Computed values

According to PBE0-D3(BJ)//ωB97X-D3(BJ), the gas-phase dissociative ionization e⁻ + Mo(iPr)F5 → MoF5⁺ + iPr + 2 e⁻ (remark: not checked against measurements) has a thermochemical threshold energy at 0 K of 11.06 eV.
At the r2SCAN+rVV10 level, Zn-Zr co-doped wurtzite AlN with 16.7% Zn and 16.7% Zr on the cation sites (zero pressure, one Al$_{32}$Zn$_{8}$Zr$_{8}$N$_{48}$ SQS) shows a static permittivity perpendicular to c (at fixed strain) of 10.07 and a static permittivity along c (at fixed strain) of 13.79.
According to transition-state theory on ωB97M-V//r2SCAN+rVV10, the reaction Si-H* + Si2H6 → Si-SiH3* + SiH4 on hydrogen-terminated silicon (110) surface with one H atom on each topmost Si (supercell area 1.25 nm², p$_{gas}$ = 10 Pa) (remark: r2SCAN+rVV10 missed its lab check on sticking probabilities) has a Arrhenius activation energy of the reaction from the adsorbed state (250 °C) of 2.64 eV, a log10 of the rate constant of the reaction from the adsorbed state in s⁻¹ (250 °C) of -14.1, a log10 of the reverse rate constant in s⁻¹ (250 °C) of -16.4 and a log10 of the reaction probability per collision (250 °C) of -27.1.
According to DFT-r2SCAN, interstitial H in wurtzite AlN [P63mc] (in the lowest form on its migration path) (remark: a rival form or path lies close; not checked against measurements) has a lowest principal value of the elastic dipole (positive if it expands the crystal) (charge +1, Fermi level at the valence band top) of 3.5 eV, a middle principal value of the elastic dipole (positive if it expands the crystal) (charge +1, Fermi level at the valence band top) of 3.5 eV and a highest principal value of the elastic dipole (positive if it expands the crystal) (charge +1, Fermi level at the valence band top) of 13.5 eV.
At the r2SCAN-D4//PBE0-D3(BJ) level, the gas-phase reaction Rh(MeCp)(cod) + NH3 → Rh(NH2)(cod) + MeCpH (cod: 1,5-cyclooctadiene) (remark: not checked against measurements; the saddle lies below the separated products; the barrier from the reactants' complex may be much higher) shows an activation enthalpy at 298 K (one step, from separated reactants) of 122.8 kJ/mol.
At the harmonic transition-state theory on RPBE//rev-vdW-DF2 level, transfer of the cyclic CCHCHCHCH ligand from adsorbed Ir(cyclo[CCHCHCHCH])(C$_{2}$H$_{4}$)$_{2}$ to the Ir(211) surface, giving Ir(C$_{2}$H$_{4}$)$_{2}$* and cyclo[CCHCHCHCH]* (remark: the barrier may be too low, as DFT didn't follow the whole path) shows a log10 of the forward rate constant in s⁻¹ (200 °C) of 5.3, a log10 of the forward rate constant in s⁻¹ (300 °C) of 6.5, a log10 of the forward rate constant in s⁻¹ (400 °C) of 7.4 and a log10 of the backward rate constant in s⁻¹ (300 °C, per site at unit coverages) of 7.9.
At the r2SCAN with HSE06 band edges level, an interstitial Pt atom (Pt$_\text{i}$) in ZrO$_{2}$ (zirconium dioxide) [Pca2$_{1}$, no. 29] (remark: a lower state may be missing; such peaks were too low in GaN) shows an emission peak if radiative (electron capture at charge +1) of 1.42 eV.
According to B3LYP-D4/C-PCM, the first transition state for cleavage of the Si–O bond in the SiO$_{2}$ cluster model Si(OSiH$_{3}$)$_{2}$F-OSiH$_{3}$ by NH$_{2}$O⁻ in aqueous solution (3 further explicit waters, etchant at 1 mol/L, associative path; at this point: Si-O forms and H transfer) has a Si-O distance (bond to the leaving group) of 1.623 Å, a magnitude of the imaginary frequency of 148 cm-1, a Si-O distance (forming bond) of 2.342 Å and an angle between the forming bond and the bond to the leaving group of 84 degrees.
According to DFT-r2SCAN, RuAl (ruthenium aluminide) [Pm-3m, no. 221] ([100] compression with full transverse and shear relaxation) (remark: the structure may change to another form before the highest stress; past the first instability in r2SCAN) has a strain energy (at 19.5% compressive strain) of 700.0 meV/atom, a strain energy (at 20% compressive strain) of 741.7 meV/atom, a strain energy (at 22% compressive strain) of 920.3 meV/atom, a strain energy (at 24% compressive strain) of 1126.5 meV/atom, a strain energy (at 26% compressive strain) of 1374.6 meV/atom and a strain energy (at 28% compressive strain) of 1676.9 meV/atom.
At the DFT-r2SCAN level, an O atom (bonded to 1 Ga and 2 Zn; 2.91 Å from the defect) at an O vacancy (charge +2; the missing O was bonded to 1 In and 3 Ga; nearest metals Ga at 2.2 Å, In at 2.3 Å, Ga at 2.5 Å, Ga at 2.6 Å and Ga at 3.0 Å) in amorphous In-Ga-Zn oxide (In:Ga:Zn = 1:3:2) (remark: not checked against measurements; a learned potential made the glass; without the cell's charged background, about 0.2 eV higher per unit of positive charge; with the core hole its sign may differ) shows an initial-state O 1s binding-energy shift (relative to its element's mean in the defect-free film) of -0.23 eV and an initial-state O 1s binding-energy shift (relative to the same atom without the defect) of -0.09 eV.
At the DFT-r2SCAN level, the 24 Ga atoms in amorphous InGaZnO4 of low density (4.75 g/cm³) (defect-free, quenched sample 6) (remark: not checked against measurements; a learned potential made the glass) shows a standard deviation over atoms of the initial-state Ga 1s shift of 0.27 eV, a lowest initial-state Ga 1s binding-energy shift (relative to their mean) of -0.48 eV and a highest initial-state Ga 1s binding-energy shift (relative to their mean) of 0.62 eV.
At the ωB97X-V level, the exit-channel complex of the gas-phase MoOCl$_{4}$ + Zn(C$_{2}$H$_{5}$)$_{2}$ → MoO(C$_{2}$H$_{5}$)Cl$_{3}$ + Zn(C$_{2}$H$_{5}$)Cl ligand exchange (2S+1 = 1) shows a Mo-H distance (additional bond between the two reactants) of 2.22 Å, a Mo-H Mayer bond order (additional bond between the two reactants) of 0.16, a Cl-Zn distance (shorter additional bond between the two reactants) of 2.46 Å, a Cl-Zn Mayer bond order (shorter additional bond between the two reactants) of 0.34, a Cl-Zn distance (longer additional bond between the two reactants) of 2.71 Å and a Cl-Zn Mayer bond order (longer additional bond between the two reactants) of 0.17.
According to PBE0-D4//rev-vdW-DF2, the sublimation Ti2(C10H15N)2(NMe2)4(s) → Ti2(C10H15N)2(NMe2)4(g) (C10H15N has SMILES [N-2]C12CC3CC(CC(C3)C1)C2) (molecular solid, P21/c, 2 f.u. per primitive cell) (remark: the same calculation in rev-vdW-DF2 missed its lab check on differences between like compounds) has a static sublimation energy (no vibrations) of 143.0 kJ/mol, a sublimation enthalpy at 298 K (estimated as the static energy minus 2RT) of 138.1 kJ/mol and a D4 dispersion part of the static sublimation energy of 168.8 kJ/mol.
At the rev-vdW-DF2 level, the transition state for C diffusion into Si-terminated PtSi(011) (axes b < a < c, 1.3 C atoms/nm², between its most stable site on the surface and that up to 2.37 Å deep) (remark: the saddle leads to a state with a displaced host atom) shows a height of C above the clean surface's top atoms of -0.76 Å, a distance from C to the nearest Si of 1.86 Å, a distance from C to the nearest Pt of 2.03 Å and a Bader charge of C of -1.48 e.
At the transition-state theory on ωB97M-V//PBE0-D3(BJ) level, the gas-phase reaction Ga(tBu)3 → GaH(tBu)2 + Me2C=CH2 (remark: not checked against measurements) shows a log10 of the high-pressure rate constant in s⁻¹ (200 °C) of -2.9, a log10 of the high-pressure rate constant in s⁻¹ (300 °C) of 0.0 and a log10 of the high-pressure rate constant in s⁻¹ (400 °C) of 2.0.
According to LAK on r2SCAN geometries, an In atom (bonded to 6 O at 2.12 to 2.33 Å) in amorphous oxide with a metal composition of In:Ga:Zn = 3:1:1 (quenched sample no. 1, free of defects) (remark: such values missed their lab check, which had only other elements; a learned potential made the glass) has a quadrupole coupling C_Q of ¹¹⁵In of 118 MHz.
According to ωB97X-D3(BJ), gaseous InF3(thf)⁺ (doublet, rearranged, cation of: trifluoro(tetrahydrofuran)indium) has a zero-point energy of 3.281 eV.
According to ωB97M-V//r2SCAN+rVV10, the reaction RuO2(OH)(μ-O)* + H2 → RuHO(OH)2(μ-O)* on methylated amorphous SiO2 (a model of SiOCH), with 2.8 Si-CH3 and 1.4 OH per nm², carrying the product of C-H* + RuO4 → C-(RuO4·H)* (surface cell area 1.45 nm²) (remark: not checked against measurements; one patch of a glass that a learned potential made; the slab may have a lower form) has an activation barrier (from the adsorbed state) of 1.31 eV, a transition-state energy (relative to the separated reactants) of 1.23 eV and a reaction energy (from the separated reactants to the adsorbed products) of -1.11 eV.
According to r2SCAN+rVV10, tetragonal (P42/nmc) ZrO2 with Ge on 6.25% of the cation sites (clamped to the polar phase's (111) plane at -1% biaxial strain, in its own lowest orientation, one quasi-random Zr30Ge2O64 cell) (remark: not checked against measurements) has a shortest edge of the pseudocubic cell of 5.059 Å, a middle edge of the pseudocubic cell of 5.064 Å and a longest edge of the pseudocubic cell of 5.235 Å.
According to r2SCAN-D4//ωB97X-D3(BJ), the gas-phase dissociative electron attachment e⁻ + dmp → CH2NMe2⁻ + C2H4 (parent molecule: 3-dimethylaminopropyl radical) (remark: not checked against measurements) has a thermochemical threshold energy at 0 K of 1.09 eV.
At the PBE0-D3(BJ) level, the gas-phase reaction WF6(NCMe) → WF6 + MeCN (NCMe: acetonitrile) (remark: this method missed its lab check; a ligand is only loosely held) shows a bond dissociation enthalpy at 298 K of 4.7 kJ/mol and a reaction entropy at 298 K and 1 bar of 96 J/(mol K).
At the HSE06 on r2SCAN geometries level, the interstitial-type Frank partial dislocation in AlSb (aluminum antimonide) [F-43m, no. 216] (partial with b = 1/3⟨111⟩ bounding a (111) stacking fault, ξ ∥ ⟨110⟩, lowest-energy core of those found, dipole supercell with cores 23 Å apart) (remark: this method missed its lab check) shows a highest filled level above the bulk valence band (over both cores, with a bulk gap of 1.79 eV) of 0.22 eV and a lowest empty level above the bulk valence band (over both cores, with a bulk gap of 1.79 eV) of 0.64 eV.
According to r2SCAN+rVV10 with HSE06 band edges, interstitial Al in 1T-HfS2 [P-3m1] (with the pure elements as reservoirs) (remark: a lower state may be missing; not checked against measurements) has a formation energy with Fermi level in mid gap of -1.31 eV and a most stable charge with Fermi level in mid gap of 3 e.
According to r2SCAN molecular dynamics, one impact of a neutral 25 eV Ar atom on bare Si0.5Ge0.5(100), with buckled dimers (p(2×2)) (incident along the normal, on a line that passes 0.68 Å from Ge 4.4 Å below the top and 1.25 Å from Si 5.8 Å below the top, slab at 0 K, depths below the host's highest atom, negative above it) (remark: one trajectory, not a mean) has a distance from the projectile to its nearest atom (at 425.2 fs) of 4.07 Å.